Computed values

TiSi (Cmmm), Zr substituting for Ti, 1 in 16 by PBE => near-Fermi-level density of states (DOS, window half-width ≈ 0.4 eV) 0.621 states/eV per atom
NiCuAl2 (P4/mmm, No. 123), Pt_Ni, with 25% platinum by rSCAN => near-Fermi-level density of states (DOS, window half-width ≈ 0.4 eV) 0.240 states/eV per atom
Sc2Pd3Al3 (P-4m2), neutral Al-on-Pd antisite (next to 6 Al, 2 Pd and 4 Sc), 32-atom cell by r²SCAN => near-Fermi-level density of states (DOS, window half-width ≈ 0.4 eV) 0.616 states/eV per atom
Li2CuO2 (dilithium cuprate) (C2/m, No. 12), Fe_Cu, 1 of 5 replaced by PBEsol (remark: doubtful) => near-Fermi-level density of states (DOS, window half-width ≈ 0.4 eV) 0.455 states/eV per atom, spin polarization near the Fermi level -18.03 %